Calculated properties

the reaction AlH(N(CH3)2)* → AlH* + N(CH3)2* on Mo(110); rev-vdW-DF2 (remark: this method missed its lab check; a bond is so stretched that an adsorbate may be little more than its pieces; the barrier may be far too high, as the path may not begin at the reactant's lowest pose); activation barrier from the adsorbed reactant: 0.58 eV
HfO₂ (polar orthorhombic Pca2₁) doped with Eu on 6.25% of the cation sublattice and charge-balanced by vacancies on 1.56% of O sites, stress-free, one quasi-random Hf30Eu2O63 cell; LDA; mean static permittivity (at fixed strain): 21.5; static permittivity along the long axis a (at fixed strain): 19.1; static permittivity along b (at fixed strain): 23.2; static permittivity along the polar axis c (at fixed strain): 22.1
Ta in Im3̄m, suspended 1.32 nm diameter [100]-oriented nanowire, 25 atoms per repeat, 300 K, current along the wire; PBEsol on rescaled r2SCAN geometries (remark: not checked against measurements; functionals differ widely on its moments); ballistic conductance: 25.5 G₀; ballistic conductance per cross-sectional area: 1.46 ×10¹⁵ S/m²; ratio to the bulk's ballistic conductance per area: 0.792; ratio to the bulk's conductivity (at the same constant relaxation time): 0.555
zinc-blende GaAs in F-43m, N on As's site next to interstitial H, charge +1, atom: N with 1 H at 1.03 Å and 3 Ga at 2.07 Å, part of the defect; PBEsol ΔSCF on r2SCAN geometries (remark: such values missed their lab check; one k-point can split like atoms by about 0.3 eV; less sure, as charge may have moved towards the hole); core-level N 1s binding-energy shift (relative to N on As's site at charge 0): 0.70 eV
wurtzite AlN alloyed with B and Gd at 16.7% and 16.7% of the cation sites, respectively, stress-free, one quasi-random Al32B8Gd8N48 cell; GGA-PBEsol (remark: the same calculation in r2SCAN+rVV10 missed its lab check); optical permittivity perpendicular to c: 5.58; optical permittivity along c: 5.64
amorphous In-Zn oxide (In:Zn = 1:1), Zn atom (bonded to 4 O at 1.89 to 2.08 Å) (the lower in coupling of 2 such), defect-free, quenched sample 2; LAK on r2SCAN geometries (remark: such values missed their lab check; a learned potential made the glass); quadrupole coupling C_Q of ⁶⁷Zn: -24.6 MHz
amorphous Si₃N₄ slab terminated by NH₂ (4.3 nm⁻²) and NH (4.3 nm⁻²), C atom (in C2H4O; bonded to H, O and C, and to N of the surface) of reacted MeCHO (inserted into a surface Si-N bond), coverage 0.86 per nm²; r2SCAN on r2SCAN+rVV10 geometries (remark: one small patch, and a learned potential made the glass; the surface is metastable, as it has a lower form; other products may be lower); Bader charge of C (ground state): 0.92 e; Bader charge of C (with the core hole, counting its charge): -0.26 e; adsorbate's gain of Bader electrons with the core hole (which overstates the charge transfer): 0.74
bare C54-TiSi2(001), bis(acetylacetonato)dicarbonylruthenium adsorbed, 1.57 nm² cell; transition-state theory on optB88-vdW//r2SCAN+rVV10 (remark: not checked against measurements; a lower, reacted state exists; includes a rearrangement of the surface; the adsorbed molecule has a nearly broken bond; the slab has a lower form); Arrhenius activation energy of molecular desorption (250 °C): 4.39 eV; log10 of the rate constant of molecular desorption in s⁻¹ (150 °C): -30.0; log10 of the rate constant of molecular desorption in s⁻¹ (250 °C): -20.0; log10 of the rate constant of molecular desorption in s⁻¹ (350 °C): -13.2; log10 of the rate constant of molecular desorption in s⁻¹ (450 °C): -8.3
amorphous In-Ga-Zn-O (In:Ga:Zn = 2:1:3), 90 O atoms, defect-free, quenched sample 2; r²SCAN (remark: not checked against measurements; a learned potential made the glass); standard deviation over atoms of the initial-state O 1s shift: 0.35 eV; lowest initial-state O 1s binding-energy shift (relative to their mean): -0.84 eV; highest initial-state O 1s binding-energy shift (relative to their mean): 0.79 eV
bare (111)-oriented Cu₂O surface, ordered monolayer of the thiol C7H8S (R-SH → RS* + H*, R = benzyl, H* on a surface anion), 4.84 molecules per nm², 3 per cell; BEEF-vdW on rev-vdW-DF2 geometries (remark: this kind of calculation missed its lab check; such changes were mostly too negative; a non-stoichiometric surface may be more stable; the molecules pull a cation off the surface, and may etch it); change in work function on coating (the step in the vacuum level, with no band bending): -1.43 eV
GaN(0001) with H₂O on one quarter of the topmost Ga atoms and OH on all the others, band of the wag of OH2 bonded to Ga (mixed with the bend of OH bonded to Ga; the lower in wavenumber of 2 such; one mode per cell), 1.0 nm² cell; rev-vdW-DF2 (remark: not checked against measurements; the slab has an unscreened polarization field); infrared intensity (per cell, field normal to the surface): 39 km/mol
Cu in Fm3̄m, pair of substitutional silicon (replacing copper) and interstitial oxygen atoms, 108-site supercell, 3.28 Å apart, sharing 3 host neighbours, O beside 6 Cu; r²SCAN; change in the relaxation volume on pairing: -0.1 Å³; largest displacement of a host atom: 0.21 Å; Bader charge of Si: 0.09 e; shortest Si-Cu distance: 2.46 Å; displacement of Si off the lattice site: 0.12 Å; Bader charge of O: -1.15 e
gas-phase dissociative ionization e⁻ + Co(MeCp)2 → Co(MeCp)⁺ + MeCp + 2 e⁻; ωB97M-V//ωB97X-D3(BJ) (remark: not checked against measurements); thermochemical threshold energy at 0 K: 10.15 eV
CH₃ overlayer on NiAl(110) with both Al and Ni exposed, 0.94 nm² cell; rev-vdW-DF2; work function (1.1 per nm²): 4.52 eV; mean Bader charge per adsorbate (1.1 per nm²): -0.57 e; work function (7.5 per nm²): 4.01 eV; mean Bader charge per adsorbate (7.5 per nm²): -0.61 e; work function (8.5 per nm²): 4.11 eV; mean Bader charge per adsorbate (8.5 per nm²): -0.61 e
monoclinic Ga₂O₃, H–vacancy defect pair (Hᵢ–V_{Ga}), charge -1, at a 4-fold site of Ga, Cs symmetry, local vibrational mode: the 2nd highest of 2, a bend or wag of H across its bond to O; r²SCAN; harmonic wavenumber: 930 cm-1; harmonic wavenumber (¹⁸O in place of ¹⁶O at an O 0.97 Å from the defect's H): 924 cm-1
zinc–bismuth neutral-atom pair in isolation, lowest electronic state found, spin-unrestricted; scalar-relativistic LDA (remark: unlike r2SCAN's); net number of unpaired spins (2.4 Å apart): 1